First-principles data

crystal & space group & case & method & result & measured \\
\hline
Y6P2SbAs3 & Cm & - & PBEsol+SOC & density of states within about 0.4 eV of the Fermi energy 0.156 states/eV per atom & - \\
Lu$_{2}$CuO$_{4}$ & No. 139 & - & r²SCAN-L & enthalpy of formation -2.83 eV per atom & - \\
Zr$_{3}$Al$_{2}$ & No. 127 & at p = 10 GPa & PBEsol & average volume per atom 18.5 Å³/atom & - \\
double perovskite LiLa$_{2}$NbO$_{6}$ & - & +0.5% uniaxial strain parallel to [001] & PET-MAD-S 1.6+D3(BJ) (machine-learned potential) & average volume per atom 12.6 Å³/atom & - \\
Sn3CuPd2 & R-3c & - & rMS-RPBEl & density of states within about 0.4 eV of the Fermi energy 0.436 states/eV per atom & - \\
AgZn$_{2}$GaO$_{4}$ & No. 121 & at p = 16 GPa & r2SCAN & average volume per atom 11.0 Å³/atom & - \\
α-magnesium pyrophosphate & - & - & r2SCAN & ⟨ε$_{∞}$⟩ 2.593; directionally averaged long-wavelength refractive index 1.610 & refractive index 1.604 (monoclinic, at 589 nm, anisotropic crystal) \\
Hf$_{4}$Se$_{5}$S$_{3}$ & No. 6 & ordered Pm structure with 46% unlike-atom pairs & HSE06+D3 & calculated energy band gap 1.16 eV & - \\